{"compound": "Ru (0001), bare", "system": "reaction [C2H3O2]* + MoCl5 → Cl* + [C2H3O2]MoCl4* at a full inhibitor layer of acetic acid (bound by AcOH → C2H3O2* + ½ H2; 7.6 per nm²), surface cell area 1.57 nm², p = 10 Pa", "method": "transition-state theory on r2SCAN+rVV10", "remark": "not checked against measurements; each molecule is taken to wait as the bound ion; the adsorbed precursor is ionized, so this holds only at about one per cell; with estimated vibrations", "log10(A / s⁻¹) for the reaction from the adsorbed state at 400 °C": 11.4, "lg(k/s⁻¹) for the reaction starting from the adsorbed state, 400 °C": -5.9}
{"compound": "Si(110), with one H on each top Si atom", "system": "etch step (*Si)(*SiH)2SiH + HBr(g) → (*Si)(*SiH)2SiBr + H2(g) (HBr replacing H), 1.25 nm² cell", "method": "RPBE//r2SCAN+rVV10", "remark": "r2SCAN+rVV10 missed its lab check on barriers; includes a rearrangement after desorption", "overall energy barrier (largest increase from any state to a subsequent one, including desorption) [eV]": 1.38}
{"compound": "a-In–Ga–Zn–O with cation ratio In:Ga:Zn = 2:2:1", "system": "O atom (bonded to 1 In and 2 Ga; 3.26 Å from the defect) at interstitial H (charge +1; as a hydroxyl; nearest metals Ga at 2.5 Å, In at 2.7 Å, Ga at 2.8 Å, Zn at 2.8 Å and In at 2.9 Å)", "method": "LAK on r2SCAN geometries", "remark": "such values missed their lab check; a learned potential made the glass", "nuclear quadrupole coupling constant C_Q of ¹⁷O [MHz]": 4.01}
{"compound": "bare RuAl(110)", "system": "Ta atom (bonded to 5 F, and to 2 Ru and Al of the surface) of intact adsorbed TaF5, coverage 1.00 per nm²", "method": "PBEsol ΔSCF on r2SCAN+rVV10 geometries", "remark": "not checked against measurements; less sure for a transition metal in a compound", "E_B(Ta 4f7/2) + Φ(adsorbate-free surface) − E_B(Ta 4f7/2 of Ta bonded to 5 F in gas-phase TaF₅) [eV]": -5.49}
{"compound": "a-InGaO (In:Ga = 3:1)", "system": "O atom (bonded to 3 In and 1 Ga; 2.61 Å from the defect) at an O vacancy holding one H (charge -1; as H on metal; the missing O was bonded to 3 In and 1 Ga; nearest metals Ga at 1.3 Å, In at 1.7 Å, In at 2.6 Å, In at 2.6 Å and In at 3.7 Å)", "method": "LAK on r2SCAN geometries", "remark": "such values missed their lab check; a learned potential made the glass; metals trap two of the electrons, and in HSE06 such forms are almost never as stable as charge +1", "nuclear quadrupole coupling constant C_Q of ¹⁷O [MHz]": 2.53}
{"compound": "Si-H bond breaking by aqueous HF₂⁻ etchant on silicon (Si(SiH₃)₂(OH)-H cluster model)", "system": "microsolvated by 3 extra waters, 1 mol/L etchant, associative route", "method": "ωB97M-V/SMD//B3LYP-D4", "remark": "this method missed its lab check", "Δ‡G at 25 °C (greatest increase from the reactants or any preceding local minimum) [kJ mol⁻¹]": 50.7, "log10 of the Eyring rate constant per bond (s⁻¹) at 25 °C and 1 M etchant": 3.9, "log_10 of the per-bond second-order Eyring rate constant (M⁻¹ s⁻¹) at 25 °C in the dilute limit": 3.9}
{"compound": "the gas-phase ion-pair formation e⁻ + MgH(OEt) → MgH⁺ + OEt⁻ + e⁻", "method": "PBE0-D3(BJ)//ωB97X-D3(BJ)", "remark": "not checked against measurements", "minimum energy thermochemically required for the reaction at 0 K [eV]": 9.45}
{"compound": "F-doped amorphous In-Ga-O (one F_O, In:Ga = 1:1)", "system": "O site, pre-defect bonds to In of 2.05/2.06/2.09 Å, E_F = E_C, vs. ½F₂ and ½O₂", "method": "HSE06 (relaxed in HSE06)", "remark": "a learned potential made the glass; not checked against measurements; one site in one model; the ion has left its site, so it's more like an interstitial near a neutral vacancy", "E_f (q = -1) [eV]": 0.32}
{"compound": "the reaction Ta(NH2)I4* → Ta(NH2)I3* + I* on N-terminated ε-TaN(10-11)", "method": "harmonic transition-state theory on rev-vdW-DF2", "remark": "this method missed its lab check on barriers; the barrier may be far too high, as the path may not begin at the reactant's lowest pose", "base-10 logarithm of the forward reaction rate constant in s⁻¹ at 200 °C": 5.4, "base-10 logarithm of the forward reaction rate constant in s⁻¹ at 300 °C": 6.5, "base-10 logarithm of the forward reaction rate constant in s⁻¹ at 400 °C": 7.4, "base-10 logarithm of the per-site reverse rate constant in s⁻¹ at 300 °C and unit coverages": -4.8}
{"compound": "H-covered Si(001)-2×1, with one P atom as the first atom's partner in its dimer", "system": "reaction H* + H* → H2(g) (recombinative desorption) at neighbouring atoms of two dimers in one row (Si-H and Si-H), no H on P, 2.36 nm² cell", "method": "RPBE//r2SCAN+rVV10", "remark": "r2SCAN+rVV10 missed its lab check on barriers", "forward activation energy [eV]": 2.13, "E_a,rev (from adsorbed products) [eV]": 0.01, "overall energy barrier including desorption (largest rise from any state to a later one) [eV]": 2.13}
{"compound": "N₂O on an a-HfO₂ surface with an OH density of 6.7 nm⁻²", "system": "molecular adsorption, coverage 0.84 nm⁻²", "method": "r2SCAN+rVV10", "remark": "not checked against measurements; one small patch, and a learned potential made the glass", "E_ads (negative for stable adsorption) [eV]": -0.48}
{"compound": "La3B2N4", "space_group": "Immm", "system": "r2SCAN structure, axes a < b < c", "method": "r2SCAN+SOC + Boltzmann transport with a constant mean free path", "remark": "the same calculation in r2SCAN missed its lab check; so anisotropic that a polycrystal's value can lie far from the mean", "n_H(295 K) from the magnitude of the mean Hall coefficient [×10²² cm⁻³]": 1.74, "ratio of Hall mobility to mean free path (in nm) at 295 K [cm²/Vs]": 0.803}
{"compound": "Ni₃Si", "space_group": "Pm3̄m, #221", "system": "bound B–vacancy pair, with the vacancy on the Ni site,", "method": "PBEsol on rescaled r2SCAN geometries", "remark": "not checked against measurements", "base-10 logarithm of the number of vacancies per host atom needed to bind half of the boron atoms at 100 °C": -23.3, "base-10 logarithm of the number of vacancies per host atom needed to bind half of the boron atoms at 400 °C": -13.7, "base-10 logarithm of the number of vacancies per host atom needed to bind half of the boron atoms at 800 °C": -9.3}
{"compound": "Mo", "space_group": "Im-3m", "system": "in shear on (112) along [11-1], other stresses relaxed", "method": "r²SCAN", "remark": "past the first instability in r2SCAN", "stiffness of the softest long-wavelength acoustic mode at a shear strain of 28% [GPa]": 26.6, "stiffness of the softest long-wavelength acoustic mode at a shear strain of 31.5% [GPa]": 6.9}
{"compound": "W (110), bare", "system": "reaction MoCp2H2 → C10H11Mo* + H* (by C-H scission; MoCp2H2 = bis(cyclopentadienyl)dihydridomolybdenum) at a full inhibitor layer of butanethiol (bound by BuSH → C4H9* + S* + ½ H2; 2.7 per nm²), slab cell with a surface area of 1.48 nm²", "method": "optB88-vdW//r2SCAN+rVV10", "remark": "not checked against measurements; the inhibitors move aside, over an unknown barrier", "reaction energy to the adsorbed products, relative to the separated reactants [eV]": -2.02}
{"compound": "Zn-Zr codoped zincblende GaN with 8.33% and 8.33% of the cations replaced, respectively", "system": "zero pressure, one Ga₄₀Zn₄Zr₄N₄₈ SQS", "method": "r2SCAN+rVV10", "N effective coordination number": 4.0, "average bond length of N [Å]": 1.963}
{"compound": "interstitial H in a stack of orthorhombic Hf0.5Zr0.5O2 between TiN(111) electrodes", "system": "2.6 Å into the electrode, measured from interface 1, 6.3×10¹³/cm²", "method": "LAK", "remark": "one site in one model; far spins add noise; not checked against measurements", "ΔE_f at the gate-electrode Fermi level, H₂ molecules as reference [eV]": 2.15}
{"compound": "β-Si₃N₄(101̄0) after exchange of 3.0 N/nm² for F at a F:N ratio of 3:1, starting from the bare surface", "system": "reaction N(surface) + 3/2 F2(g) → 3 F(surface) + 1/2 N2(g), A = 1.32 nm² per surface cell", "method": "r2SCAN+rVV10", "remark": "not checked against measurements; a rebuilt layer, which a real surface needn't reach", "avg. reaction energy, zero to current coverage [eV]": -14.04}
{"compound": "a-In–Ga–Zn–O with cation ratio In:Ga:Zn = 3:1:2", "system": "O atom (bonded to 4 In; 3.84 Å from the defect) at interstitial H (charge -1; as H on metal; nearest metals Zn at 1.6 Å, Zn at 1.7 Å, Ga at 3.1 Å, In at 3.3 Å and In at 3.3 Å)", "method": "HSE06 on r2SCAN geometries", "remark": "such values missed their lab check; a learned potential made the glass; usually not the lowest form at this charge; the sign means little, as η is near 1", "nuclear quadrupole coupling constant C_Q of ¹⁷O [MHz]": 2.17}
{"compound": "zinc-blende GeSi", "space_group": "F4̄3m, #216", "system": "substitutional Nb on the Ge site, growth conditions chosen to minimise the dopant's formation energy, chemical potentials of -1.6 eV (Nb) and 0 eV (Ge) referenced to the elements", "method": "r2SCAN with HSE06 band edges", "remark": "not checked against measurements", "formation energy at the VBM for charge state +1 [eV]": 4.42, "formation energy at the VBM for charge state 0 [eV]": 4.63, "formation energy at the VBM for charge state -1 [eV]": 5.01, "formation energy at the VBM for charge state -2 [eV]": 6.65, "formation energy for E_F in the middle of the band gap [eV]": 4.47}
{"compound": "intermediate of the gas-phase ligand exchange Mo(CH2CHCH2)Cp(CO)2 + Al(CH3)3 → Mo(CH2CHCH2)(CH3)(CO)2 + Al(CH3)2Cp", "system": "singlet, both breaking and forming bonds present", "method": "ωB97M-V//ωB97X-D3(BJ)", "remark": "not checked against measurements", "ΔH(298 K) relative to separated reactants [kJ mol⁻¹]": 91.5}
{"compound": "isolated system of one neutral aluminum atom and one neutral ruthenium atom", "system": "classical trajectories on the repulsive branch of the lowest potential curve found, Ru impinging on stationary Al, laboratory impact energy", "method": "scalar-relativistic r2SCAN", "remark": "not checked against measurements", "nuclear stopping cross-section ε_n at an incident energy of 475 eV [eV Å²]": 566, "nuclear stopping cross-section ε_n at an incident energy of 1424 eV [eV Å²]": 1030, "nuclear stopping cross-section ε_n at an incident energy of 4746 eV [eV Å²]": 1690, "nuclear stopping cross-section ε_n at an incident energy of 14238 eV [eV Å²]": 2430}
{"compound": "e + Mo(CO)(NH₃) → CO + Mo(NH₃)+ + 2e (dissociative ionization, gas phase)", "method": "r2SCAN-D4//ωB97X-D3(BJ)", "remark": "not checked against measurements", "minimum energy thermochemically required for the reaction at 0 K [eV]": 7.10}
{"compound": "Cu", "space_group": "Fm-3m", "system": "O-S pair (interstitial O and S on Cu's site), 108-site supercell, 3.19 Å apart, sharing no host neighbours, O beside 6 Cu", "method": "RPBE on rescaled r2SCAN geometries", "remark": "not checked against measurements", "binding energy of the complex (positive if association is favoured) [eV]": 0.218}
{"compound": "wurtzite AlN", "space_group": "P63mc", "system": "vacancy of N next to interstitial H, charge 0, Cs symmetry", "method": "PBEsol at r2SCAN's lattice", "mean H–Al distance (defect H to 2 Al neighbours) [Å]": 1.653}
{"compound": "amorphous InGaZnO₄ with a surface OH density of 6.9 nm⁻²", "system": "Si atom (bonded to 3 Cl and Si, and to 2 O of the surface) of intact adsorbed Si2Cl6, adsorbed at an areal density of 0.86/nm²", "method": "HSE06 ΔSCF on r2SCAN+rVV10 geometries", "remark": "not checked against measurements; one small patch, and a learned potential made the glass; the surface is metastable, as it has a lower form; at best metastable, as a reacted form is lower; a bond of the surface opens", "Si 2p3/2 binding energy shift relative to Si bonded to 3 Cl and Si in gas-phase Si₂Cl₆ [eV]": -1.71}
{"compound": "P42/nmc Hf₀.₅Zr₀.₅O₂ containing 6.25 cation% Sn and non-compensating O vacancies on 1.56% of the O sublattice", "system": "zero pressure, one Hf₁₅Zr₁₅Sn₂O₆₃ SQS", "method": "r2SCAN+rVV10", "remark": "not checked against measurements", "bulk modulus (Voigt–Reuss–Hill average) [GPa]": 171, "G_H [GPa]": 58}
{"compound": "NbC(211)", "space_group": "Fm3̄m, #225", "system": "15.6 Å slab, relaxed in the 1×1 cell, a cut that shares one atomic plane's atoms between the two sides, with C outermost on one side and Nb on the other, on the side cut with Nb outermost, for the Nb atom 0.85 Å below the outermost atom", "method": "r²SCAN", "remark": "may depend on the slab's thickness; r2SCAN probably overstates the clean faces' magnetism", "z − z_bulk (z along the outward surface normal) [Å]": -0.14, "displacement parallel to the surface from the ideal bulk site [Å]": 0.02, "Bader charge [e]": 1.03, "shortest Nb-C interatomic distance [Å]": 2.096}
{"compound": "aqueous cleavage of the Si-O bond of Si(OCH3)2(CH2OC(O)(C(CH3)(=CH2)))-OCH3 by acid hydrolysis with H3O⁺", "system": "microsolvated by 3 extra waters, 1 mol/L etchant, associative route", "method": "r2SCAN-D4/SMD//B3LYP-D4", "remark": "this method missed its lab check; the change with temperature is unreliable; probably too high, as the hydronium must stay beside the bond", "log10 of the Eyring rate constant per bond (s⁻¹) at 80 °C and 1 M etchant": 1.9, "log10 of the Eyring rate constant per bond (s⁻¹) at 160 °C and 1 M etchant": 2.1}
{"compound": "polar orthorhombic (Pca21) HfO₂ with Sr on 3.12% of the cation sites and compensating vacancies on 1.56% of the O sites", "system": "zero pressure, one Hf₃₁SrO₆₃ SQS", "method": "GGA-PBEsol", "remark": "not checked against measurements", "bulk modulus (Voigt–Reuss–Hill average) [GPa]": 209, "G_H [GPa]": 105}
{"compound": "OH-terminated amorphous Al₂O₃ (7.2 OH nm⁻²)", "system": "MoO2Cl2 adsorbed on a full inhibitor layer of butylamine (bound by BuNH2 + OH* → C4H10N* + H2O; 3.6 per nm²), less one molecule per cell,, surface cell area 1.11 nm², p = 10 Pa", "method": "transition-state theory on rev-vdW-DF2//r2SCAN+rVV10", "remark": "not checked against measurements; one patch of a glass that a learned potential made; the slab has a lower form; with estimated vibrations", "log10(θ) at adsorption-desorption equilibrium for the intact molecule, 400 °C, reactions ignored": -5.9}
{"compound": "4H-SiC", "system": "complex of substitutional P on the C site and an interstitial F atom, lowest-energy configuration for each charge state", "method": "r²SCAN", "remark": "not checked against measurements", "minimum principal component of the elastic dipole tensor for q = 0 (positive = expansive) [eV]": 27.1, "second-largest principal component of the elastic dipole tensor for charge state 0 (positive if the defect expands the lattice) [eV]": 28.7, "elastic dipole tensor, max. principal value (q = 0, > 0 for expansion) [eV]": 29.8}